Simulation summary

With HISS, we obtain for a Si dangling bond (backed by two Si and one O) with added H near the interface of Al-doped HfO2/SiO2 on Si(001) (0.6 Å into the Si from interface 1, the upper (001) face of Si against SiO2) (remark: one site in one model; shallow levels aren't counted; a lower structure may be missing) a stable charge across the gap of Si of 0.00 e. Calculations on a regular Si atom (as a self-trapping site) near the interface of SiO2 on Si(001) (model 2) (at a depth of 2.2 Å in amorphous SiO2 from interface 2, 4-fold coordinated by O) with r²SCAN (remark: one site in one model; shallow levels aren't counted) yield a stable charge across the gap of Si of 0.00 e.